DFT results

RhAl (Pm-3m), Pt migration by the vacancy mechanism, on Rh's site, paired with a vacancy of Rh / r²SCAN (remark: not checked against measurements; an upper bound; activation energies built on it missed their lab check) / E_m (3D) 3.71 eV / maximum saddle-point energy of the dopant-moving jumps, with the lowest dopant–vacancy pair as zero 3.59 eV
diffusion of the pair of substitutional Mo and a vacancy on Al sites along the (112)[1-10] symmetric tilt grain boundary in θ-CuAl2 / RPBE (remark: not checked against measurements; the defect's lowest form includes an antisite, and might come apart; a path might leave an antisite behind; a lower path may exist) / migration energy along [1-10] 1.73 eV / migration energy along [11-1] 1.73 eV / migration barrier along the easiest direction, referenced to bulk 0.52 eV / migration barrier in the easiest direction minus the bulk's, plus the segregation energy -0.56 eV
TiTaN2 (I4_1/amd, No. 141), vacancy-mediated migration of Si, ordered-alloy cell, substitutional defect at N as a complex with a N monovacancy / RPBE on r2SCAN geometries (remark: not checked against measurements; activation energies built on it missed their lab check) / barrier to migration parallel to the (001) plane 2.45 eV / upper-bound activation energy for migration in three dimensions 2.50 eV / maximum saddle-point energy of the dopant-moving jumps, with the lowest dopant–vacancy pair as zero 2.45 eV
Mo2C (molybdenum hemicarbide) (Pbcn, No. 60), diffusion of interstitial Ge, a < c < b / PBEsol on r2SCAN geometries (remark: not checked against measurements) / migration energy along [001] 1.11 eV / E_m (3D) 2.12 eV / highest saddle-point energy along the Ge diffusion path relative to bulk Ge 5.85 eV
diffusion of the pair of substitutional Ge and a vacancy on Si sites along the (114)[1-10] symmetric tilt grain boundary in C11b WSi2 / PBEsol (remark: not checked against measurements) / migration energy along [1-10] 1.90 eV / migration energy along [22-1] 2.80 eV / migration barrier along the easiest direction, referenced to bulk 1.08 eV
IrAl (Pm-3m), Cu migration by the vacancy mechanism, on Al's site, paired with a vacancy of Al / PBEsol on r2SCAN geometries (remark: not checked against measurements; an upper bound; activation energies built on it missed their lab check) / E_m (3D) 2.42 eV / maximum saddle-point energy of the dopant-moving jumps, with the lowest dopant–vacancy pair as zero 2.32 eV
TiC (titanium(IV) carbide) (Fm-3m, No. 225), diffusion of interstitial Os / r²SCAN (remark: not checked against measurements) / E_m (3D) 1.05 eV / highest saddle-point energy along the Os diffusion path relative to bulk Os 9.98 eV
HfC (Fm-3m), Si migration by the vacancy mechanism, on C's site, paired with a vacancy of C / RPBE on r2SCAN geometries (remark: not checked against measurements; activation energies built on it missed their lab check) / E_m (3D) 2.81 eV / maximum saddle-point energy of the dopant-moving jumps, with the lowest dopant–vacancy pair as zero 2.79 eV